Simulation summary

Ba2MgWN4 [Pmmn] by r2SCAN meta-GGA -> calculated bandgap 1.6 eV
Mn2(SO4)3 [C2/c] by r2SCAN+U -> atomic volume 12 Å3/atom
Sr5IrSnN2 [P4/mmm] by r2SCAN+rVV10 -> ⟨q_Bader⟩(Sr) 1.32 e, ⟨q_Bader⟩(Ir) -0.80 e, ⟨q_Bader⟩(Sn) -2.55 e, ⟨q_Bader⟩(N) -1.62 e
TiMo(PO4)3 [R3c] by r2SCAN+U shifted to the HSE06 gap -> long-wavelength refractive index 1.94, high-frequency dielectric constant 3.78, n at 589 nm 2.05, zero-frequency electronic birefringence Δn(0) 0.029, birefringence (λ = 589 nm) 0.032, photon energy hν at the 1 per micron onset of direct absorption 1.97 eV
Pb2SnCl6 [P42/mnm] by r2SCAN meta-GGA -> r2SCAN Eg w/o SOC 2.80 eV
MgTiO3 [I4/mcm] by HSE06 hybrid DFT -> calculated min. direct gap 3.85 eV, calculated Eg (with SOC) 3.73 eV [observed: MgTiO3 (R-3): band gap = 3.7 eV (298 K); MgTiO3 (geikielite, R-3): band gap = 3.7 eV]
struvite-type KMgAsO4·6H2O by r2SCAN+rVV10 -> ⟨q_Bader⟩(K) 0.89 e, ⟨q_Bader⟩(Mg) 1.78 e, ⟨q_Bader⟩(H) 0.63 e, ⟨q_Bader⟩(As) 2.80 e, ⟨q_Bader⟩(O) -1.31 e
Rb2MoI2Cl4 [I4/mmm] by r2SCAN+U+rVV10 -> formation energy from the elements -1.4 eV/atom
BaCd2(AsO4)2 [R-3] by r2SCAN shifted to the HSE06 gap -> no(589 nm) 1.87, c-axis refractive index at 589 nm 1.88
C4H10N4O6 [P21/c] by r2SCAN+rVV10 -> formation energy from the elements -0.8 eV/atom
La5FeRe3O16 [P-1] by r2SCAN+U -> CBM effective mass 7.70 mₑ
Y6AsTe3Se2 [C2/m] by r2SCAN+rVV10 -> interband ε2 at 0.5 eV 75, interband ε2 at 0.75 eV 20, interband ε2 at 1 eV 6.8, interband ε2 at 1.25 eV 8.4, interband ε2 at 1.5 eV 16, interband ε2 at 2 eV 5.5
Ti3NbCo2 [P4/mmm] by r2SCAN meta-GGA -> NN Ti–Co separation 2.58 Å, NN Ti–Nb separation 2.90 Å
MnGa2Te3S [P1] by r2SCAN+rVV10 shifted to the HSE06 gap -> long-wavelength refractive index 2.77, high-frequency dielectric constant 7.66, n at 589 nm 3.13, zero-frequency electronic birefringence Δn(0) 0.082, birefringence (λ = 589 nm) 0.186, photon energy hν at the 1 per micron onset of direct absorption 2.41 eV
Ti2NbAuC [P4/mmm] by r2SCAN meta-GGA -> real part of the relative permittivity at 633 nm 10, ε2 at 633 nm 26
YMg3Ir [P21/m] by r2SCAN meta-GGA -> atomic volume 22 Å3/atom
NaZn13-type LaCu13 by r2SCAN meta-GGA -> Vzz(La) 0.00 ×10²¹ V/m²
Sc4BiAsTe2 [P2/m] by r2SCAN meta-GGA -> D(EF) 0.54 per eV per atom
Cs4AuH2Cl [P2/m] by r2SCAN+rVV10 -> Vzz(Cl) 0.55 ×10²¹ V/m², electric field gradient asymmetry η at the chlorine nucleus 0.02, magnitude of the Cl quadrupole coupling constant 1.09 MHz, highest zero-field quadrupole resonance frequency of the Cl nuclei 0.545 MHz
Ca2HfNbN4 [P2/m] by r2SCAN meta-GGA -> D(EF) 0.22 per eV per atom
CaIrZnGa [C2/m] by r2SCAN meta-GGA (remark: metallic, and in good metals electrons carry most of the heat) -> K/μ 2.38, longitudinal elastic wave velocity (vl) 3.76 km/s, S-wave velocity VS 1.95 km/s, Debye sound velocity vD 2.19 km/s, T_Debye 244 K, κph,min 0.60 W/mK
Rh2PdSb [I4/mmm], 121Sb Mössbauer resonance by r2SCAN meta-GGA -> Sb Mössbauer isomer shift with respect to InSb 2.70 mm/s, Sb quadrupole interaction eQV_zz 2.05 mm/s, Vzz(Sb) -4.69 ×10²¹ V/m², electric field gradient asymmetry η at the antimony nucleus 0.00
TlCaSBr [R3m] by r2SCAN + spin-orbit coupling -> valence-band spin splitting 0.00 meV, spin splitting ΔCB 590 meV
MnIBr [P21/c] by r2SCAN+U+rVV10 -> formation energy from the elements -1.0 eV/atom
C2H5N3OS [P21/c] by r2SCAN+rVV10 shifted to the HSE06 gap -> long-wavelength refractive index 1.76, high-frequency dielectric constant 3.09, n at 589 nm 1.79, zero-frequency electronic birefringence Δn(0) 0.139, birefringence (λ = 589 nm) 0.153, Abbe number 29
V3MoS8 [Cm] by r2SCAN+rVV10 (remark: metallic, and in good metals electrons carry most of the heat) -> K/μ 1.57, longitudinal elastic wave velocity (vl) 4.94 km/s, S-wave velocity VS 2.90 km/s, Debye sound velocity vD 3.21 km/s, T_Debye 368 K, κph,min 0.88 W/mK
Tl3Co2Cl8 [C2/m] by r2SCAN+U+rVV10 -> average QTAIM atomic volume of Tl 30.7 Å3, average QTAIM atomic volume of Co 12.0 Å3, average QTAIM atomic volume of Cl 30.3 Å3
K2HgBrCl3 [R-3m] by r2SCAN+rVV10 -> Vzz(Br) 32.8 ×10²¹ V/m², electric field gradient asymmetry η at the bromine nucleus 0.00, magnitude of the Br quadrupole coupling constant 245 MHz, highest zero-field quadrupole resonance frequency of the Br nuclei 123 MHz, Vzz(Cl) 14.2 ×10²¹ V/m², electric field gradient asymmetry η at the chlorine nucleus 0.04
C13H6CrO5 [P-1] by r2SCAN + spin-orbit coupling -> valence-band spin splitting 0.00 meV, k-linear spin-splitting coefficient of the valence band 0.00 eV Å, spin splitting ΔCB 0.00 meV, conduction-band spin-splitting coefficient α 0.00 eV Å
Cs2Pu3RuO12 [C2/m] by r2SCAN meta-GGA -> NN Ru–O separation 1.90 Å, NN Pu–O separation 1.95 Å, NN Cs–O separation 3.31 Å
TiV2Si6 [C222] by r2SCAN meta-GGA -> atomic volume 13 Å3/atom
Ta5VSn2 [P-4m2] by r2SCAN meta-GGA -> per-atom electron population of the occupied Ta(5d) states 4.1, normalized first moment of the occupied Ta 5d projected density of states about EF -1.99 eV, per-atom electron population of the occupied V(3d) states 3.9, normalized first moment of the occupied V 3d projected density of states about EF -1.42 eV, per-atom electron population of the occupied Sn(5s) states 1.2, normalized first moment of the occupied Sn 5s projected density of states about EF -8.66 eV